Simulation summary

1. orthorhombic nickel monosilicide in Pnma, Pt-N pair (Pt on Ni's site and N off-centre on a vacant Ni site), MnP structure, 96-atom host supercell, relaxed distance 3.44 Å, ideal site distance 2.65 Å, no common host neighbors, N with 3 Si and 1 Ni neighbors: DFT (r2SCAN) (remark: not checked against measurements; may include binding to the vacancy beside N) binding energy (positive for attraction) 0.357 eV
2. RuAl in Pm-3m, C-H pair (interstitial C and interstitial H), CsCl type structure, 108-site supercell, 2.84 Å apart, sharing 1 host neighbour, C beside 2 Al and 4 Ru, H beside 2 Ru and 2 Al: DFT (r2SCAN) (remark: not checked against measurements) binding energy (positive for attraction) -0.045 eV
3. isolated Si atom on suspended monolayer h-BN with one B monovacancy: rev-vdW-DF2 on r²SCAN+rVV10 geometries (remark: barely checked against measurements) energy required to remove the atom from its most stable site to the free-atom state 11.64 eV, relative stability vs an adatom on the pristine sheet at the deepest site (negative = more stable) -10.86 eV
4. cubic copper in Fm3̄m, Rh-H pair (Rh on Cu's site and interstitial H), supercell of 108 sites, pair distance 4.00 Å, 1 shared host neighbour, H with 6 neighbouring Cu: RPBE on rescaled r²SCAN geometries (remark: not checked against measurements) binding energy (positive for attraction) 0.037 eV
5. Ru in P63/mmc, H-N pair (interstitial H and interstitial N), 96-site supercell, 5.06 Å apart, sharing no host neighbours, H beside 6 Ru, N beside 6 Ru: RPBE on rescaled r²SCAN geometries (remark: not checked against measurements) binding energy (positive for attraction) -0.009 eV
6. cubic molybdenum in Im3̄m, Ag-O pair (Ag on Mo's site and interstitial O), 108-site supercell, pair separation 2.61 Å, 2 common host neighbors, O coordinated by 5 Mo: DFT (r2SCAN) (remark: not checked against measurements; the interaction reaches far, so further shells and periodic images may matter) binding energy (positive for attraction) 0.625 eV
7. one Br atom on free-standing graphene with a 21.8° tilt boundary of pentagons and heptagons: RPBE-D3(0) on r²SCAN+rVV10 geometries (remark: barely checked against measurements; a lower site may be missing) energy required to remove the atom from its most stable site to the free-atom state 0.82 eV, energy relative to ½ Br₂, at its deepest site 0.30 eV, relative stability vs an adatom on the pristine sheet at the deepest site (negative = more stable) -0.01 eV
8. one Ga atom on free-standing monolayer 1H-WSe2 with a vacancy of one W and three of its Se neighbours (cut from the upper face): r²SCAN+rVV10 (remark: this method missed its lab check) −ΔE_ads at the most stable site, relative to the free atom 3.16 eV, transition-state energy for penetration relative to the free atom -2.18 eV, energy relative to bulk Ga at its deepest site -0.13 eV, formation energy of the pass-through transition state, referenced to bulk Ga 0.86 eV, ΔE_min (ref. adatom on pristine sheet) -2.23 eV, transition-state energy for passing through the sheet, relative to an adatom on the pristine sheet -1.25 eV
9. one V atom on free-standing monolayer 1H-TaS2 with O in place of one S of the upper face: rev-vdW-DF2 (remark: the same calculation in r2SCAN+rVV10 missed its lab check) −ΔE_ads at the most stable site, relative to the free atom 5.72 eV, transition-state energy for penetration relative to the free atom -3.01 eV, energy relative to bulk V at its deepest site -0.15 eV, formation energy of the pass-through transition state, referenced to bulk V 2.56 eV, ΔE_min (ref. adatom on pristine sheet) -0.25 eV, transition-state energy for passing through the sheet, relative to an adatom on the pristine sheet 2.46 eV
10. cubic iridium in Fm3̄m, F-O pair (F off-centre on a vacant Ir site and O off-centre on a vacant Ir site), periodic simulation cell of 108 sites: PBEsol on rescaled r²SCAN geometries (remark: the same calculation in r2SCAN missed its lab check on indium's pairs in Cu and Ag; may include binding to the vacancies beside the guests; the two sharing one site, which wasn't tried, may be lower; the interaction reaches far, so further shells and periodic images may matter) binding energy of the lowest-energy configuration found (positive = attractive) 1.365 eV
11. single Sr atom on suspended single-layer 1H-NbS₂ with one V_S in the top face: RPBE on rev-vdW-DF2 geometries (remark: the same calculation in r2SCAN+rVV10 missed its lab check; a site away from the opening is lower) −ΔE_ads at the most stable site, relative to the free atom 3.79 eV, ΔE_min (ref. adatom on pristine sheet) 0.68 eV
12. cubic silver in Fm3̄m, In-Ni pair (In on Ag's site and Ni on Ag's site), separated by 4.12 Å, their lattice sites by 4.11 Å, 4 host atoms adjacent to both, 108-site supercell: DFT (r2SCAN) (remark: this method missed its lab check on indium's pairs in Cu and Ag; may not be converged with the k-mesh) binding energy (positive for attraction) -0.029 eV
13. Hf/1T-TiS₂ monolayer with one upper-face S monovacancy (one Hf atom, no substrate): r²SCAN+rVV10 (remark: this method missed its lab check; the atom pulls one of the sheet's from its place) −ΔE_ads at the most stable site, relative to the free atom 6.54 eV, transition-state energy for penetration relative to the free atom -5.30 eV, energy relative to bulk Hf at its deepest site 0.15 eV, formation energy of the pass-through transition state, referenced to bulk Hf 1.39 eV, ΔE_min (ref. adatom on pristine sheet) 0.16 eV, transition-state energy for passing through the sheet, relative to an adatom on the pristine sheet 1.39 eV
14. Mg/1T-SnS₂ monolayer with one upper-face S monovacancy (one Mg atom, no substrate): HSE06+rVV10 on r²SCAN+rVV10 geometries (remark: the same calculation in r2SCAN+rVV10 missed its lab check; a lower state that displaces an atom of the sheet isn't counted) −ΔE_ads at the most stable site, relative to the free atom 2.84 eV, ΔE_min (ref. adatom on pristine sheet) -0.67 eV
15. one Cs atom on free-standing monolayer 1H-MoSe2 with O in place of one Se of the upper face: r²SCAN+rVV10 (remark: this method missed its lab check) −ΔE_ads at the most stable site, relative to the free atom 2.51 eV, transition-state energy for penetration relative to the free atom 7.75 eV, energy relative to bulk Cs at its deepest site -1.74 eV, formation energy of the pass-through transition state, referenced to bulk Cs 8.53 eV, ΔE_min (ref. adatom on pristine sheet) -0.68 eV, transition-state energy for passing through the sheet, relative to an adatom on the pristine sheet 9.58 eV
16. one B atom on free-standing monolayer h-BN with a single-ring six-atom nanopore: r²SCAN+rVV10 (remark: barely checked against measurements) energy required to remove the atom from its most stable site to the free-atom state 6.69 eV, relative stability vs an adatom on the pristine sheet at the deepest site (negative = more stable) -6.06 eV
17. single Re atom on freestanding GaS monolayer with one S vacancy in the top S layer: RPBE on r²SCAN+rVV10 geometries (remark: the same calculation in r2SCAN+rVV10 missed its lab check) −ΔE_ads at the most stable site, relative to the free atom 5.38 eV, ΔE_min (ref. adatom on pristine sheet) -5.63 eV
18. one S atom on free-standing graphene with a trivacancy: RPBE-D3(0) on r²SCAN+rVV10 geometries (remark: barely checked against measurements) energy required to remove the atom from its most stable site to the free-atom state 5.44 eV, relative stability vs an adatom on the pristine sheet at the deepest site (negative = more stable) -4.83 eV
19. one V atom on suspended single-layer 1H-WSe₂ with a vacancy cluster of one W plus its six nearest-neighbour Se atoms: HSE06+rVV10 on r²SCAN+rVV10 geometries (remark: the same calculation in r2SCAN+rVV10 missed its lab check; includes a lasting relaxation of the sheet; the empty opening is metastable) −ΔE_ads at the most stable site, relative to the free atom 6.15 eV, transition-state energy for penetration relative to the free atom -5.06 eV, ΔE_min (ref. adatom on pristine sheet) -4.94 eV, transition-state energy for passing through the sheet, relative to an adatom on the pristine sheet -3.85 eV
20. one V atom on free-standing monolayer 1H-MoSe2 with a vacancy of one Mo and all its six Se neighbours: RPBE on r²SCAN+rVV10 geometries (remark: the same calculation in r2SCAN+rVV10 missed its lab check; includes a lasting relaxation of the sheet; the empty opening is metastable) −ΔE_ads at the most stable site, relative to the free atom 6.36 eV, ΔE_min (ref. adatom on pristine sheet) -4.81 eV
21. single H atom on suspended graphene containing a Stone–Wales defect: rev-vdW-DF2 on r²SCAN+rVV10 geometries (remark: barely checked against measurements) energy required to remove the atom from its most stable site to the free-atom state 1.97 eV, energy relative to ½ H₂, at its deepest site 0.45 eV, relative stability vs an adatom on the pristine sheet at the deepest site (negative = more stable) -1.03 eV
22. single Re atom on suspended single-layer 1H-NbS₂ with one V_S in the top face: rev-vdW-DF2 (remark: the same calculation in r2SCAN+rVV10 missed its lab check) −ΔE_ads at the most stable site, relative to the free atom 5.93 eV, transition-state energy for penetration relative to the free atom -4.18 eV, energy relative to bulk Re at its deepest site 2.15 eV, formation energy of the pass-through transition state, referenced to bulk Re 3.90 eV, ΔE_min (ref. adatom on pristine sheet) 0.78 eV, transition-state energy for passing through the sheet, relative to an adatom on the pristine sheet 2.53 eV
23. one Pb atom on unsupported monolayer 1H-MoS₂ with a 21.8° tilt boundary of pentagon-heptagon pairs, Mo-Mo bonded: RPBE on r²SCAN+rVV10 geometries (remark: the same calculation in r2SCAN+rVV10 missed its lab check) −ΔE_ads at the most stable site, relative to the free atom 2.52 eV, transition-state energy for penetration relative to the free atom 2.29 eV, ΔE_min (ref. adatom on pristine sheet) -1.93 eV, transition-state energy for passing through the sheet, relative to an adatom on the pristine sheet 2.89 eV
24. one ruthenium atom on an unsupported, defect-free monolayer of 1T-PtS₂: HSE06+rVV10 on r²SCAN+rVV10 geometries (remark: the same calculation in r2SCAN+rVV10 missed its lab check; may not be converged; at its deepest site the atom has taken the place of one Pt, which it pushed off) −ΔE_ads at the most stable site, relative to the free atom 3.03 eV
25. single Cs atom on suspended single-layer 1H-MoTe₂ with one V_Te in the top face: HSE06+rVV10 on r²SCAN+rVV10 geometries (remark: the same calculation in r2SCAN+rVV10 missed its lab check) −ΔE_ads at the most stable site, relative to the free atom 3.11 eV, transition-state energy for penetration relative to the free atom 2.24 eV, ΔE_min (ref. adatom on pristine sheet) -1.32 eV, transition-state energy for passing through the sheet, relative to an adatom on the pristine sheet 4.02 eV
26. Sr adatom on free-standing 1L 1H-MoTe₂ with one V_Mo point defect: HSE06+rVV10 on r²SCAN+rVV10 geometries (remark: the same calculation in r2SCAN+rVV10 missed its lab check) −ΔE_ads at the most stable site, relative to the free atom 4.36 eV, transition-state energy for penetration relative to the free atom -2.08 eV, ΔE_min (ref. adatom on pristine sheet) -2.88 eV, transition-state energy for passing through the sheet, relative to an adatom on the pristine sheet -0.59 eV
27. cubic niobium in Im3̄m, H-O pair (interstitial H and interstitial O), pair at 2.16 Å in a cell of 108 lattice sites, bridged by 3 host atoms, 4 Nb in the first shell of H, 6 in that of O: DFT (r2SCAN) (remark: not checked against measurements) binding energy (positive for attraction) -0.416 eV
28. single N atom on suspended graphene containing a Stone–Wales defect: rev-vdW-DF2 on r²SCAN+rVV10 geometries (remark: barely checked against measurements) energy required to remove the atom from its most stable site to the free-atom state 3.67 eV
29. Ag adatom on freestanding pristine 1H-WSe₂ monolayer, biaxially stretched by 4%: RPBE on r²SCAN+rVV10 geometries (remark: the same calculation in r2SCAN+rVV10 missed its lab check) −ΔE_ads at the most stable site, relative to the free atom 0.08 eV, transition-state energy for penetration relative to the free atom 2.76 eV
30. lone Sc adatom on a suspended h-BN sheet, one layer thick, with a tetravacancy of one N and its three neighbours, its 6 edge atoms each saturated with one H: RPBE on r²SCAN+rVV10 geometries (remark: the same calculation in r2SCAN+rVV10 missed its lab check; a lower state that displaces an atom of the sheet isn't counted) −ΔE_ads at the most stable site, relative to the free atom -0.07 eV, ΔE_min (ref. adatom on pristine sheet) 0.01 eV
31. tetragonal copper dialuminide in I4/mcm, Si-C pair (Si on Cu's site and interstitial C), θ-phase, 96 lattice sites per supercell, pair distance 3.83 Å, sharing 1 host neighbour, C sitting next to 4 Al atoms: DFT (r2SCAN) (remark: not checked against measurements; the lone Si has another site of nearly the same energy; may not be converged with the k-mesh) binding energy (positive for attraction) -0.021 eV
32. one O guest atom on free-standing monolayer 1H-WSe₂ with a top-and-bottom pair of V_Se (closest possible): RPBE-D3(0) on r²SCAN+rVV10 geometries (remark: barely checked against measurements) energy required to remove the atom from its most stable site to the free-atom state 6.66 eV, energy relative to ½ O₂, at its deepest site -3.78 eV, relative stability vs an adatom on the pristine sheet at the deepest site (negative = more stable) -4.17 eV